{"formula": "BiSbTeSe2", "sg": "R3m, No. 160", "xc": "r2SCAN+rVV10", "enthalpy of formation [eV per atom]": -0.27}
{"formula": "CsF3", "sg": "R-3m", "xc": "DFT-r2SCAN", "enthalpy of formation [eV per atom]": -1.58}
{"formula": "Al2PbTe3", "sg": "P-3m1, No. 164", "xc": "rVV10", "enthalpy of formation [eV per atom]": -0.30}
{"formula": "B2 AuYb", "xc": "DFT-r2SCAN", "enthalpy of formation [eV per atom]": -0.92}